Within rigid-ion Morse (force field), trigonal MgSrO₂ (space group No. 152) is found to have a shear modulus (Hill average) of 21.06 GPa, a Young's modulus (Hill average) of 57.98 GPa, an elastic constant C11 of 118.1 GPa, an elastic constant C12 of 79.55 GPa, an elastic constant C13 of 56.90 GPa and an elastic constant C33 of 95.13 GPa.